Computed values

Task: estimate the PBEsol result for Sr2Au in Cmce, #64 (on the lattice of Ba2Au) (remark: without LO-TO splitting).
Answer: highest zone-center phonon 99 cm-1

Task: estimate the PET-OMat-S (machine-learned potential) result for HgCdSn2Se4 in C2/m, #12 (remark: doubtful: this method may have relaxed the cell to another structure than the given one; without LO-TO splitting).
Answer: highest zone-center phonon 142 cm-1

Q: What does PBEsol give for InBiO4 in Cmmm, #65 (+0.75% biaxial strain in the (001) plane) (remark: without LO-TO splitting)?
A: The highest zone-center phonon is 643 cm-1.

Task: estimate the rVV10 result for ZrTiSe4 in P2/m (-3% uniaxial strain along [010]) (remark: without LO-TO splitting).
Answer: highest zone-center phonon 272 cm-1

Task: estimate the PET-OMat-S (machine-learned potential) result for VMo2 in I4/mmm, #139 (remark: without LO-TO splitting).
Answer: highest zone-center phonon 290 cm-1

Q: What does PET-MAD-S 1.6 (machine-learned potential) give for Mo4ZnInC2 in P-6m2, #187 (remark: without LO-TO splitting)?
A: The highest zone-center phonon is 585 cm-1.

Task: estimate the PBEsol result for V2WSi2 in P4/mbm, #127 (remark: without LO-TO splitting).
Answer: highest zone-center phonon 494 cm-1

Q: What does EAM (force field) give for PtCu2Al in I-4m2 (remark: without LO-TO splitting)?
A: The highest zone-center phonon is 304 cm-1.

Task: estimate the SevenNet-0 (machine-learned potential) result for ordered AlAs0.8Sb0.2 in R3m, #160 (remark: without LO-TO splitting).
Answer: highest zone-center phonon 329 cm-1

Task: estimate the PET-OMat-S (machine-learned potential) result for NbMoAl10 in P312, #149 (remark: without LO-TO splitting).
Answer: highest zone-center phonon 373 cm-1

Q: What does PBEsol give for Y3AlN4 in R3m, #160 (remark: without LO-TO splitting)?
A: The highest zone-center phonon is 732 cm-1.

Task: estimate the PET-OMAD-S (machine-learned potential) result for Ta3AlC2 MAX phase (+1.5% uniaxial strain along [0001], other dimensions held) (remark: without LO-TO splitting).
Answer: highest zone-center phonon 642 cm-1

Task: estimate the rVV10 result for TiS2 (titanium disulfide) in P6_3mc, #186 (+2.4% biaxial strain in the (0001) plane, other dimensions held) (remark: without LO-TO splitting).
Answer: highest zone-center phonon 346 cm-1

Q: What does MACE-MPA-0 (machine-learned potential) give for ZrCo2P2 in P-3m1, #164 (+2% uniaxial strain along [11-20]) (remark: without LO-TO splitting)?
A: The highest zone-center phonon is 371 cm-1.

Task: estimate the PBEsol result for Zr3N2 in R-3m, #166 (-1.2% uniaxial strain along [1-100]) (remark: without LO-TO splitting).
Answer: highest zone-center phonon 501 cm-1

Task: estimate the PET-OMAD-S (machine-learned potential) result for Ba2CaS3 in Immm, #71 (remark: without LO-TO splitting).
Answer: highest zone-center phonon 229 cm-1

Task: estimate the PET-OMAD-S (machine-learned potential) result for ordered Mg0.875Hg0.125O in Cmmm, #65 (remark: without LO-TO splitting).
Answer: highest zone-center phonon 611 cm-1

Task: estimate the PBEsol result for WSi2C3 in Imm2, #44 (+1.5% uniaxial strain along [001]) (remark: without LO-TO splitting).
Answer: highest zone-center phonon 750 cm-1

Task: estimate the PBEsol result for wurtzite beryllium sulfide (+0.75% biaxial strain in the (11-20) plane) (remark: without LO-TO splitting).
Answer: highest zone-center phonon 601 cm-1

Q: What does PBEsol give for ThSeF2 in Pmmn, #59 (on the lattice of ThSF2) (remark: without LO-TO splitting)?
A: The highest zone-center phonon is 423 cm-1.

Q: What does rVV10 give for As2OS2 in Cmc2_1, #36 (remark: without LO-TO splitting)?
A: The highest zone-center phonon is 715 cm-1.

Q: What does PBEsol give for PbSi3CGe3 in Pmm2, #25 (+3.6% biaxial strain in the (100) plane, other dimensions held) (remark: without LO-TO splitting)?
A: The highest zone-center phonon is 683 cm-1.

Q: What does r2SCAN give for Rh6ZnGaSn4 in P6/mmm, #191 (on the lattice of Co6ZnGaSn4) (remark: without LO-TO splitting)?
A: The highest zone-center phonon is 396 cm-1.

Task: estimate the PBEsol result for AlB2P3 in P3m1, #156 (at 4 GPa) (remark: without LO-TO splitting).
Answer: highest zone-center phonon 760 cm-1

Task: estimate the SevenNet-l3i5 (machine-learned potential) result for SrCuGa2Sn in Imm2 (remark: without LO-TO splitting).
Answer: highest zone-center phonon 211 cm-1

Q: What does r2SCAN give for Ga2MoWO8F2 in P-4m2 (-1.6% uniaxial strain along [100]) (remark: without LO-TO splitting)?
A: The highest zone-center phonon is 1035 cm-1.

Q: What does PBEsol give for RbAgH3 in I4/mmm, #139 (remark: without LO-TO splitting)?
A: The highest zone-center phonon is 1507 cm-1.

Task: estimate the MACE-MPA-0 (machine-learned potential) result for Ti3VC2Si2 in P3m1, #156 (remark: without LO-TO splitting).
Answer: highest zone-center phonon 581 cm-1

Task: estimate the r2SCAN result for CdHgZn3S5 in R3m, #160 (remark: without LO-TO splitting).
Answer: highest zone-center phonon 341 cm-1

Task: estimate the HSE06 result for MoS3 (molybdenum trisulfide) in P6_3, #173 (remark: without LO-TO splitting).
Answer: highest zone-center phonon 510 cm-1

Q: What does rVV10 give for ZnCdAl2Cl8 in P1, #1 (remark: without LO-TO splitting)?
A: The highest zone-center phonon is 514 cm-1.

Task: estimate the PET-MAD-S 1.6 (machine-learned potential) result for CdZnSeTe in P3m1, #156 (-3% biaxial strain in the (0001) plane) (remark: without LO-TO splitting).
Answer: highest zone-center phonon 226 cm-1